Simulation summary

GGA-PBEsol gives the (010) surface of Rb2HOCl [P21/m] (8.8 Å film) an E_vac − E_VBM of 4.81 eV.